First-principles data

the homogeneous gas-phase addition reaction MoO2(acac)2 + NH3 → Mo(NH2O)(acac)2(OH) (acac: acetylacetonate) was studied in PW6B95-D3(BJ)//ωB97X-D3(BJ) (remark: not checked against measurements), where its molar reaction enthalpy Δ_rH at T = 298 K equals 166.8 kJ/mol.
Within PBEsol with a finer k-mesh on r2SCAN+rVV10 geometries, a shorted capacitor of polar (Pca21) HfO2 (111) between Ru(0001) electrodes (6 cation planes thick, hcp Ru strained to fit the film, abrupt single-domain model, polarization counted from cubic fluorite, with 1 O removed for each outermost cation at its top interface, polarized away from the top interface) (remark: not checked against measurements; includes any change in the interface's reconstruction) is found to have an energy relative to the stoichiometric interface (O2 reference at 0 K, uncorrected) of 3.88 eV per O removed.
Within HSE06-D3(BJ)//r2SCAN+rVV10, the etch step HF(g) → F (on 1 Al) + H (on 1 O) (HF splitting its H-F bond, starting over Al and O) on hydroxylated α-Al2O3(1-102) with surface densities of 4.1 nm⁻² terminal OH and 4.1 nm⁻² bridging OH (periodic slab with a lateral area of 1.22 nm²) (remark: not checked against measurements) is found to have a relative energy of the product (separated reactants = 0) of -2.04 eV.
the δ-Ni2Si(100) slab in which one Ni atom 3.8 Å below the Ni-terminated surface is replaced by Nb (indexed with b < a < c) was studied in r2SCAN+rVV10 on rescaled rev-vdW-DF2 geometries (remark: the same calculation in rev-vdW-DF2 missed its lab check on pure metals; the clean slab may be magnetic; a whole plane shifted sideways, so it may depend on the slab's size), where its reaction energy for substituting Nb for Ni, consuming solid Nb and forming ferromagnetic solid Ni equals 1.36 eV.
Within DFT-r2SCAN, an intact O2 molecule in the interstitial space of amorphous In–Ga–Zn oxide (In/Ga/Zn = 1/3/2) (remark: a learned potential made the glass; not checked against measurements; it may sooner change its charge at most sites; a lower hop is often missed; one hop doesn't show how mobile it is; the sites that gave a value needn't be typical) is found to have a standard deviation σ over sites neighbouring voids of the smallest energy barrier for O2 to reach another site in one jump in the 0 charge state of 1.10 eV.
Within ωB97M-V//r2SCAN+rVV10, CHF3(ads) on bare monoclinic-phase HfO2(001) (molecular adsorption, coverage 0.95 nm⁻²) (remark: not checked against measurements; the surface is metastable, as it has a lower form; a bond of the surface opens) is found to have an adsorption energy (negative if bound) of -0.72 eV.
Within DFT-r2SCAN, a Ga dangling bond with three N back-bonds plus an added H atom near the interface between Si3N4 and the polar faces of GaN (Ga-face GaN(0001)/Si3N4, interface no. 1, 0.6 Å on the GaN side) (remark: one site in one model; a lower structure may be missing; a form with H as a separate proton is probably lower; not checked against measurements) is found to have an E_bind(H) referenced to H interstitial 4.9 Å deep in GaN, E_F at valence-band maximum of GaN, positive for binding of -1.56 eV.
a vacuum-separated HfO2 (-111) slab containing 6 cation layers and constructed from the monoclinic structure (space group P21/c) (with 2 H2O taken up on each face, doped with 1 La for Hf and 1 interstitial H per 44 Å² cell, dopants in the outermost cation layer) was studied in r2SCAN+rVV10 (remark: not checked against measurements; sensitive to the arrangement of H), where its ΔE_vac(doped) − ΔE_vac(undoped) with ΔE_vac taken as dopant-side face minus far face equals -0.20 eV.
Cu3Sn in Pmmn (D0a, b < c < a, (001)[010] shear, other stress components relaxed) was studied in DFT-r2SCAN, where its ε_⊥ (normal to the slip plane) at shear strain γ = 14% equals -0.8 % and its ε_⊥ (normal to the slip plane) at shear strain γ = 17.5% equals -7.2 %.
Within DFT-HSE06, the molybdenum interstitial (Mo_{i}) in 4H-SiC in P6_3mc (4H polytype, charge +1, spin 1/2, about C3v symmetry, nucleus: Si with 4 C at 1.88 to 1.89 Å, 3.67 Å from the atom with the most spin, mean of 3 alike) (remark: the isotropic part lacks core polarization) is found to have a smallest-magnitude principal value of the ²⁹Si hyperfine tensor of -8.73 MHz, an intermediate-magnitude principal value of the ²⁹Si hyperfine tensor of -8.90 MHz and a ²⁹Si HF tensor principal value A_ii (largest in magnitude) of -12.4 MHz.
Within r2SCAN+rVV10 on rescaled r2SCAN geometries, the V_C–N complex in NbC in Fm-3m (N at a site neighboring 6 Nb) (remark: not checked against measurements) is found to have an interstitial N–vacancy binding energy without zero-point correction (positive = attractive) of 4.96 eV and a vacancy trap binding energy for the nitrogen interstitial (attraction positive, r2SCAN ZPVE included) of 5.02 eV.
The nitrogen–nitrogen complex (NO–NO) in alpha-quartz GeO2 (in the q = 0 charge state) was studied in DFT-r2SCAN, where its Bader effective charge of an individual O atom at a distance of 6.7 Å from the defect center equals -1.26 e.
An In atom (bonded to 5 O; 2.95 Å from the defect) at interstitial H (charge +1; as a hydroxyl; nearest metals Zn at 2.3 Å, Zn at 2.3 Å, Zn at 2.6 Å, Zn at 2.9 Å and In at 3.0 Å) in a-In-Zn-O (cation ratio In:Zn = 1:1) was studied in HSE06 on r2SCAN geometries (remark: such values missed their lab check, which had only other elements; a learned potential made the glass; the sign means little, as η is near 1), where its quadrupole coupling constant C_Q of ¹¹⁵In equals 193 MHz.
Within HSE06 ΔSCF on r2SCAN geometries, an O atom (of a hydroxyl; neighbours In at 2.14 Å (which has 5 O), In at 2.28 Å (5 O), In at 2.34 Å (6 O); H at 1.027 Å; 1.03 Å from the defect) at interstitial H (charge +1; as a hydroxyl; nearest metals In at 2.6 Å, In at 2.7 Å, In at 2.7 Å, In at 2.9 Å and In at 2.9 Å) in amorphous form of In2O3 (remark: a learned potential made the glass; without the cell's charged background, about 0.2 eV higher per unit of positive charge) is found to have an O 1s chemical shift in binding energy, referenced to the average of all O sites in the defect-free film of 1.20 eV.
AsH3 on the unpassivated (10-10) face of wurtzite ZnO (molecular adsorption, coverage 0.75 nm⁻²) was studied in r2SCAN+rVV10, where its net atoms-in-molecules (Bader) charge on the adsorbate equals 0.18 e and its E_vac(after adsorption) − E_vac(before adsorption) equals -0.56 eV.
Within ωB97M-V/SMD//B3LYP-D4, the third transition state in the aqueous cleavage of the Si-H bond of Si-H at a corner of a ten-atom cage cut from silicon and capped with H, as on a (111) face (a cluster model of silicon) by NH2O⁻ (3 further explicit waters, etchant at 1 mol/L, associative path; at this point: H transfer) is found to have an IAO charge on the central Si atom of 0.49 e and an IAO charge q(H) of the leaving atom of -0.42 e.
Within rev-vdW-DF2, solid Ru(C5Me5)(CO)2Cl (molecular crystal in P-1 with Z = 2 in the primitive cell, ordered approximant of a disordered structure) (remark: this method missed its lab check on differences between like compounds) is found to have a ZPE correction to the sublimation energy of -3.6 kJ/mol.
Within LC-ωPBE-D3(BJ)/SMD//B3LYP-D4, aqueous-phase rupture of the Si–N linkage in Si(CH3)3-NHSiH3, a cluster mimicking SiCN, by HF2⁻ in the presence of NH4⁺ (extra explicit H2O: 3, etchant: 1 mol/L, preassociated, pathway: direct, no adduct) (remark: this method missed its lab check; the change with temperature is unreliable; ωB97M-V's Si-N barriers are far below those from measured etch rates) is found to have a log10 of the Eyring rate constant per bond (s⁻¹) at 80 °C and 1 M preassociated etchant of 2.6.
Within harmonic transition-state theory on r2SCAN+rVV10//rev-vdW-DF2, SiHCl3* → SiHCl2* + Cl* on Br-precovered, Si-terminated Mo3Si(110) (7.4 Br/nm²) (simulation cell of 1.35 nm² in the surface plane) (remark: the same calculation in rev-vdW-DF2 missed its lab check on clean surfaces' barriers; the barrier may be too high, as the path starts above the reactants' lowest state; the layer rearranges into a higher form than its reference, and a lower one may exist; a lower path may have been missed) is found to have a log10(k_f/s⁻¹) at 200 °C of -14.6, a log10(k_f/s⁻¹) at 300 °C of -10.1, a log10(k_f/s⁻¹) at 400 °C of -6.9 and a decadic logarithm of the reactive sticking coefficient at 300 °C in the absence of blocking by the layer of -23.4.
Within HSE06 on r2SCAN geometries, an O atom (bonded to 3 In and 1 Zn; 2.77 Å from the defect) at an O vacancy (charge +2; the missing O was bonded to 2 In and 1 Zn; nearest metals In at 2.2 Å, In at 2.3 Å, Zn at 2.5 Å, Zn at 2.9 Å and Ga at 3.5 Å) in a-In–Ga–Zn–O with cation ratio In:Ga:Zn = 2:1:2 (remark: such values missed their lab check; a learned potential made the glass) is found to have a ¹⁷O quadrupole coupling constant (C_Q) of -2.80 MHz.
the decomposition of surface-bound MoF5 to surface-bound MoF4 and F on Mo(110) already carrying 10.7 F adatoms per nm² (simulation cell of 1.12 nm² in the surface plane) was studied in RPBE//rev-vdW-DF2 (remark: the layer has a lower arrangement that the search missed; the layer rearranges into a higher form than its reference, and a lower one may exist), where its transition-state energy referenced to the vapor-phase reactant equals -0.51 eV and its TS energy shift, covered minus clean surface, gas-referenced equals 1.98 eV.
AlCl3 adsorbed on an Al/Ni-terminated NiAl(110) slab already carrying 3.0 Me-amd per nm² (1.64 nm² cell, Me-amd: N,N'-dimethylacetamidinate) was studied in r2SCAN+rVV10//rev-vdW-DF2 (remark: the same calculation in rev-vdW-DF2 missed its lab check on clean surfaces; the clean surface's cell may differ in width), where its weakening of adsorption relative to the clean surface (positive if weaker) equals 0.48 eV.
Within HSE06 on r2SCAN geometries, a Zn atom (bonded to 4 O; 3.15 Å from the defect) at interstitial H (charge -1; as a hydroxyl; nearest metals Zn at 2.4 Å, Zn at 2.5 Å, Zn at 2.5 Å, Zn at 2.5 Å and In at 3.1 Å) in a-In-Zn-O (cation ratio In:Zn = 1:2) (remark: such values missed their lab check; a learned potential made the glass; it may ionize in a larger cell; metals trap two of the electrons, and in HSE06 such forms are almost never as stable as charge +1; includes a lasting rearrangement of the glass) is found to have a zinc-67 quadrupolar coupling C_Q of -14.6 MHz.
Sb_1 on Zr(0001) was studied in RPBE (remark: not checked against measurements; the program warned about an electronic state; the slab's magnetism may be an artefact), where its adatom binding energy relative to the free atom (negative = bound) equals -3.930 eV.
Within DFT-PBEsol, the Co monomer on a monolayer of Cu strained pseudomorphically to Ir(111) (remark: the same calculation in r2SCAN+rVV10 missed its lab check on metal adatoms; the added element's arrangement is assumed) is found to have an adatom binding energy relative to the free atom (negative = bound) of -3.661 eV.
Within DFT-PBEsol, vacancy-assisted diffusion of substitutional carbon on oxygen sites in α-BeO (path: the lowest for long-range travel within one plane, charge -2) (remark: a rival form or path lies close; not checked against measurements) is found to have a volume of migration, defined as +∂E_m/∂p of 6.2 Å3, a rate of change of the diffusion barrier with equibiaxial tensile strain in the (001) plane of -149 meV/%, a minimum strain derivative of the migration barrier over orientations, uniaxial stress along [100] (tensile strain positive) of -135 meV/% and a highest change in migration barrier per unit tensile strain over all orientations, uniaxial stress along [100] of 4 meV/%.
Within r2SCAN on HSE06 geometries, a substitutional platinum impurity at the gallium site (PtGa) in hexagonal GaN (charge +2, spin 1/2, about Cs symmetry, nucleus: N with 3 Ga at 1.97 to 2.02 Å and 1 Pt at 1.98 Å, 1.98 Å from the atom with the most spin, mean of 2 alike) (remark: in a test radical the isotropic part was over 25% off the all-electron value) is found to have an isotropic ¹⁴N hfcc of 22.1 MHz and a ¹⁴N anisotropic hyperfine constant b (A∥ = a + 2b) of 10.3 MHz.
Zn and Ge co-doped wurtzite GaN (25% and 25% of cation sites, respectively) (cell and ions relaxed to zero stress, single Ga24Zn12Ge12N48 SQS cell) was studied in DFT-r2SCAN (remark: the same calculation in r2SCAN+rVV10 missed its lab check), where its ordinary component of the high-frequency dielectric tensor, E ⊥ c equals 5.76 and its ion-clamped dielectric constant parallel to c equals 5.96.
A substitutional rhodium impurity at the hafnium site (RhHf) in HfZrO4 in Pc (M_tot = 2 μ_B at q = +1, M_tot = 1 μ_B at q = 0) was studied in DD-r2SCAN (remark: such values missed their lab check), where its emission FWHM at 0 K for electron capture in charge state +1 equals 0.50 eV.
Within LAK on r2SCAN geometries, an O atom (bonded to 2 In and 2 Zn; 4.00 Å from the defect) at interstitial H (charge -1; as H on metal; nearest metals In at 1.8 Å, In at 2.0 Å, Zn at 2.5 Å, Zn at 2.7 Å and In at 2.9 Å) in a-In–Ga–Zn–O with cation ratio In:Ga:Zn = 5:1:3 (remark: such values missed their lab check; a learned potential made the glass; usually not the lowest form at this charge) is found to have a ¹⁷O quadrupole coupling constant (C_Q) of 3.16 MHz.
gaseous CH2=C=CH2 (name: allene) was studied in binary-encounter-Bethe (BEB) theory on G0W0 levels//ωB97X-D3(BJ) (remark: not checked against measurements), where its electron-impact ionization rate constant (Maxwellian EEDF, T_e = 2 eV) equals 2e-16 m³/s, its electron-impact ionization rate constant (Maxwellian EEDF, T_e = 3 eV) equals 1.6e-15 m³/s, its electron-impact ionization rate constant (Maxwellian EEDF, T_e = 5 eV) equals 1e-14 m³/s and its electron-impact ionization rate constant (Maxwellian EEDF, T_e = 10 eV) equals 5.3e-14 m³/s.
tetragonal ZrO2:La,V (P42/nmc, 3.12% La and 3.12% V relative to all cations) (cell and ions relaxed to zero stress, single Zr30LaVO64 SQS cell) was studied in r2SCAN+rVV10 (remark: not checked against measurements), where its bulk modulus (Voigt–Reuss–Hill average) equals 186 GPa and its shear modulus G (VRH) equals 63 GPa.